Computed values

SiO2(101) (α-cristobalite, 4.9 single silanols/nm²), reaction O-H* + Si2Cl6 + H2O → O-Si(SiCl3)Cl2* + HCl + H2O (first ligand exchange; SiCl3 = trichlorosilyl), 1.63 nm² supercell
functional: RPBE//r2SCAN+rVV10
remark: r2SCAN+rVV10 missed its lab check on barriers
E_a (from the adsorbed state): 0.67 eV
TS energy relative to isolated reactants: 0.82 eV
reverse activation energy relative to the adsorbed products: 1.11 eV
effective barrier with desorption included (largest climb from any state to a later one along the reaction path): 0.82 eV

(2×1)-reconstructed Ge(100) surface with each dimer atom capped by a single F, etch step (*Ge)2(*GeF)GeF + HF(g) → (*Ge)2GeF2 + *GeHF (HF breaking the Ge-Ge dimer bond), 1.28 nm² surface cell
functional: HSE06-D3(BJ)//r2SCAN+rVV10 with a ωB97M-V cluster correction
remark: r2SCAN+rVV10 missed its lab check on barriers
energy barrier from the adsorbed reactants to the transition state: 1.42 eV

β-PbF2(111), ligand transfer F* + AlCl(CH3)2 → Cl* + AlF(CH3)2, which hands Cl to a top Pb atom (originally bonded to 7 F), 1.35 nm² cell
functional: ωB97M-V//r2SCAN+rVV10
remark: r2SCAN+rVV10 missed its lab check on barriers; may include a rearrangement of the surface; no saddle was found; the barrier may be largely the molecule's release from another site
intrinsic activation energy (relative to the adsorbed reactant): 1.66 eV

Si(110), with one H on each top Si atom, etch step (*Si)(*SiH)SiF2 + HF(g) + NH3(g) → (*SiH)SiF3 + *SiH + NH3(g) (HF breaking the Si-Si back bond, with NH3 as the proton's relay; once the site has reacted with 1 HF), 1.25 nm² cell
functional: HSE06-D3(BJ)//r2SCAN+rVV10
remark: r2SCAN+rVV10 missed its lab check on barriers
E_a from an intermediate: 0.20 eV

H-covered 3C-SiC(001)-2×1, reaction Cl(g) + H* → HCl(g) (abstraction by a radical) at a surface Si atom, 1.52 nm² cell
functional: r2SCAN+rVV10
remark: this method missed its lab check on barriers; no saddle was found; the barrier from the intact adsorbed state is unknown; the path is probably at a poor site
reaction barrier referenced to the starting point of the path: 0.00 eV
overall reaction barrier, maximum energy rise from any state to a subsequent state, including product desorption: 0.24 eV

β-Si3N4(0001) surface with 6.0 NH2 groups and 6.0 NH groups per nm², etch step (*N)2(*NH)SnF + HF(g) + H2O(g) → (*N)2SnF2···*NH2 + H2O(g) (HF adding across the Sn-N back bond (to *NH), with H2O as the proton's relay; Sn in place of the reacting Si atom), 1.50 nm² surface cell
functional: RPBE//r2SCAN+rVV10
remark: r2SCAN+rVV10 missed its lab check on barriers; a lower path may exist
energy barrier from the adsorbed reactants to the transition state: 1.53 eV

chlorinated (-111) facet of m-HfO2 carrying 9.2 Cl per square nanometre, ligand transfer Cl* + Si(CH3)3(NMe2) → NMe2* + SiCl(CH3)3, which hands NMe2 to a top Hf atom (originally bonded to 4 O and 3 Cl), 1.31 nm² surface cell
functional: HSE06-D3(BJ)//r2SCAN+rVV10
remark: r2SCAN+rVV10 missed its lab check on barriers; a higher saddle may lie on the way; includes the strain of a crowded layer
intrinsic activation energy (relative to the adsorbed reactant): 2.90 eV
transition state energy with respect to the separated reactants: 2.27 eV
overall activation energy with desorption included, taken as the largest climb from any state to a later one: 2.90 eV

(10-10) surface of AlN, otherwise clean, reaction NH3(g) + C2H5* → NH2* + C2H6(g) (exchange with a surface group; the molecule's H atom bonds to the surface group's C atom, and the rest of the molecule stays on the surface) at a surface Al atom, one N neighbour carrying H, 1.23 nm² slab cell
functional: RPBE//r2SCAN+rVV10
remark: not checked against measurements
E_a (from the adsorbed state): 1.50 eV
TS energy relative to isolated reactants: 0.10 eV
reverse activation energy relative to the adsorbed products: 1.26 eV

CaF2(111), ligand transfer F* + SiHCl(CH3)2 → Cl* + SiHF(CH3)2, which hands Cl to a top Ca atom (originally bonded to 7 F), 1.52 nm² surface cell
functional: ωB97M-V//r2SCAN+rVV10
remark: r2SCAN+rVV10 missed its lab check on barriers; a barrierless path may exist; a lower path may exist
intrinsic activation energy (relative to the adsorbed reactant): 0.61 eV
transition state energy with respect to the separated reactants: 0.20 eV
reverse activation energy from the adsorbed products: 1.23 eV
overall activation energy with desorption included, taken as the largest climb from any state to a later one: 0.61 eV

clean In-adatom InN(000-1)-(2×2) surface, reaction AlCl3(g) → AlCl2* + Cl* (dissociative adsorption; AlCl2 goes to the N rest atom and Cl to the In adatom) at an adatom and the nearest rest atom (bare In and bare N), 1.30 nm² surface cell
functional: RPBE//r2SCAN+rVV10
remark: r2SCAN+rVV10 missed its lab check on barriers; the saddle may be that of another motion
activation barrier from the adsorbed state: 0.43 eV
E_TS relative to separated reactants: -2.41 eV
activation energy of the reverse reaction: 0.68 eV

otherwise H-covered Ge(001)-2×1, reaction F* + H* → HF(g) (recombinative desorption) at neighbouring atoms of two dimers in one row (Ge-F and Sn-H), 2.56 nm² cell
functional: RPBE//r2SCAN+rVV10
remark: r2SCAN+rVV10 missed its lab check on barriers
reaction barrier: 1.40 eV
reverse activation energy from the adsorbed products: 0.47 eV
overall reaction barrier, maximum energy rise from any state to a subsequent state, including product desorption: 1.40 eV

fluorinated α-Al2O3(0001), with 15.3 F per nm², ligand transfer F* + Si(CH3)3(OCH3) → OCH3* + SiF(CH3)3, which hands OCH3 to a top Al atom (originally bonded to 3 O and 3 F), 1.37 nm² cell
functional: RPBE//r2SCAN+rVV10
remark: r2SCAN+rVV10 missed its lab check on barriers; a surface atom is also pulled from its site
intrinsic activation energy (relative to the adsorbed reactant): 2.02 eV
transition state energy with respect to the separated reactants: 2.27 eV
reverse activation energy from the adsorbed products: 0.83 eV

otherwise clean pseudomorphic Si0.5Ge0.5(001)-2×1 on Si (−2.0% in-plane strain), reaction AsH* → As* + H* (decomposition of an adsorbed fragment; the group's H moves to a surface Si atom that is two bonds from its site) bridging the two atoms of one dimer (Si and Si), 2.36 nm² surface cell
functional: RPBE//r2SCAN+rVV10
remark: r2SCAN+rVV10 missed its lab check on barriers; one random arrangement of the alloy
reaction barrier: 0.55 eV
activation energy of the reverse reaction: 0.63 eV